First-principles data

Cd2SeTe in R3m, neutral V_Cd (next to 3 Se and 1 Te), cell size N_atoms = 28 by r²SCAN → mean outward relaxation of the nearest neighbours around the defect -0.113 angstrom, greatest distance moved by any host atom 0.302 angstrom
BaTi2As2O in P4/mmm, neutral V_O, cell size N_atoms = 24 by PBEsol → mean outward relaxation of the nearest neighbours around the defect 0.031 angstrom, greatest distance moved by any host atom 0.065 angstrom
HfZrTi2O8 in I-4, neutral Ti vacancy (site 2 of 2), 24-atom cell by PBE → mean outward relaxation of the nearest neighbours around the defect 0.184 angstrom, greatest distance moved by any host atom 0.285 angstrom
Ge2Si in Pmn21, neutral Si_Ge (next to 4 Ge), cell size N_atoms = 24 by r²SCAN → mean outward relaxation of the nearest neighbours around the defect -0.039 angstrom, greatest distance moved by any host atom 0.042 angstrom
M'-YTaO4 in P2/c, neutral Ta vacancy, 24-atom cell by PBE → mean outward relaxation of the nearest neighbours around the defect 0.182 angstrom, greatest distance moved by any host atom 0.311 angstrom
Au5Sn in R32, neutral Au vacancy (next to 10 Au and 2 Sn), 24-atom cell by PBE → mean outward relaxation of the nearest neighbours around the defect -0.058 angstrom, greatest distance moved by any host atom 0.116 angstrom
rhombohedral Sb2Te3 in R-3m, neutral Sb vacancy, 35-atom cell by r2SCAN+D3(BJ) → mean outward relaxation of the nearest neighbours around the defect -0.040 angstrom, greatest distance moved by any host atom 0.172 angstrom
MgZnO2 in P3m1, neutral V_O (next to 1 Mg and 3 Zn), cell size N_atoms = 36 by PBE → mean outward relaxation of the nearest neighbours around the defect -0.119 angstrom, greatest distance moved by any host atom 0.225 angstrom
TiTaNbC3 in P3m1, neutral Ti vacancy, 24-atom cell by PBE → mean outward relaxation of the nearest neighbours around the defect 0.056 angstrom, greatest distance moved by any host atom 0.080 angstrom
TaNbN2 in P-6, neutral V_Ta (3-fold site), cell size N_atoms = 36 by PBEsol → mean outward relaxation of the nearest neighbours around the defect 0.034 angstrom, greatest distance moved by any host atom 0.034 angstrom
Ta2NbN3 in Pmm2, neutral V_N (site 2 of 4), cell size N_atoms = 24 by PBEsol → mean outward relaxation of the nearest neighbours around the defect -0.024 angstrom, greatest distance moved by any host atom 0.095 angstrom
Al3P2As in P1, neutral V_P (site 4 of 4), cell size N_atoms = 24 by PBE → mean outward relaxation of the nearest neighbours around the defect -0.122 angstrom, greatest distance moved by any host atom 0.399 angstrom
WMoSeTe3 in P3m1, neutral V_W, cell size N_atoms = 24 by rev-vdW-DF2 → mean outward relaxation of the nearest neighbours around the defect 0.004 angstrom, greatest distance moved by any host atom 0.263 angstrom
Ga4Al3Sb7 in Cm, neutral Sb vacancy (site 2 of 7), 42-atom cell by PBEsol → mean outward relaxation of the nearest neighbours around the defect -0.555 angstrom, greatest distance moved by any host atom 1.063 angstrom
NbMoSe3Te in P3m1, neutral Mo_Se (site 2 of 3), biaxial ε∥ = +0.8%, (0001) plane in the ordered lattice's basis, cell size 24 atoms by rev-vdW-DF2 → mean outward relaxation of the nearest neighbours around the defect -0.175 angstrom, greatest distance moved by any host atom 0.179 angstrom
zinc-blende GaN in F-43m, neutral N vacancy, 32-atom cell by PBEsol → mean outward relaxation of the nearest neighbours around the defect -0.045 angstrom, greatest distance moved by any host atom 0.045 angstrom
Hg4ZnTe5 in Cm, neutral Te vacancy (site 3 of 5), 30-atom cell by PBEsol → mean outward relaxation of the nearest neighbours around the defect -0.188 angstrom, greatest distance moved by any host atom 2.369 angstrom
HfTi3N4 in R-3m, neutral Ti vacancy (site 2 of 2), 32-atom cell by PBE → mean outward relaxation of the nearest neighbours around the defect 0.079 angstrom, greatest distance moved by any host atom 0.102 angstrom
fluorite-type Al2Cu, neutral V_Al, cell size N_atoms = 24 by PBEsol → mean outward relaxation of the nearest neighbours around the defect 0.024 angstrom, greatest distance moved by any host atom 0.033 angstrom
rock-salt BaO in Fm-3m, neutral O vacancy, 32-atom cell by r²SCAN → mean outward relaxation of the nearest neighbours around the defect 0.117 angstrom, greatest distance moved by any host atom 0.117 angstrom
TaNb6P7 in P-6m2, neutral V_P (site 4 of 4), cell size N_atoms = 42 by PBE → mean outward relaxation of the nearest neighbours around the defect -0.006 angstrom, greatest distance moved by any host atom 0.045 angstrom
NbMoS2Se2 in P3m1, neutral S_Mo, cell size N_atoms = 24 by r2SCAN+D3(BJ) → mean outward relaxation of the nearest neighbours around the defect 0.091 angstrom, greatest distance moved by any host atom 0.124 angstrom
trigonal Te in P3121, neutral Te vacancy, 27-atom cell by PBE+D3(BJ) → mean outward relaxation of the nearest neighbours around the defect -0.215 angstrom, greatest distance moved by any host atom 0.225 angstrom
InGaPAs in P3m1, neutral V_In, cell size N_atoms = 36 by PBE → mean outward relaxation of the nearest neighbours around the defect -0.226 angstrom, greatest distance moved by any host atom 0.263 angstrom
TaTi3Si4 in Pmmm, neutral V_Ta, cell size N_atoms = 32 by PBE → mean outward relaxation of the nearest neighbours around the defect -0.066 angstrom, greatest distance moved by any host atom 0.094 angstrom
Zr2TaC3 in P-3m1, neutral Zr_Ta, cell size N_atoms = 24 by r²SCAN → mean outward relaxation of the nearest neighbours around the defect 0.050 angstrom, greatest distance moved by any host atom 0.050 angstrom
alpha-Ge3N4, neutral V_N (site 2 of 4), cell size N_atoms = 28 by r²SCAN → mean outward relaxation of the nearest neighbours around the defect -0.086 angstrom, greatest distance moved by any host atom 0.090 angstrom
Sc2Ta2Al3 in Cmmm, neutral Ta_Al, cell size N_atoms = 28 by PBEsol → mean outward relaxation of the nearest neighbours around the defect -0.002 angstrom, greatest distance moved by any host atom 0.038 angstrom
InGaS3 in R3c, neutral Ga vacancy, 40-atom cell by r²SCAN → mean outward relaxation of the nearest neighbours around the defect 0.116 angstrom, greatest distance moved by any host atom 0.234 angstrom
Cd6SSe3Te2 in P3m1, neutral V_Te (site 1 of 2), cell size N_atoms = 36 by r²SCAN → mean outward relaxation of the nearest neighbours around the defect -0.393 angstrom, greatest distance moved by any host atom 0.710 angstrom
Ge2SiN4 in Cc, neutral Ge_Si, cell size N_atoms = 28 by PBE → mean outward relaxation of the nearest neighbours around the defect 0.100 angstrom, greatest distance moved by any host atom 0.106 angstrom
KHgAs in P63/mmc, neutral V_As, cell size N_atoms = 24 by r²SCAN → mean outward relaxation of the nearest neighbours around the defect -0.068 angstrom, greatest distance moved by any host atom 0.068 angstrom